At the DFT (r2SCAN) level, HfZrNbN₃ (Imm2, #44) shows an average DOS within approximately ±0.2 eV of the Fermi level of 0.302 states/eV per atom.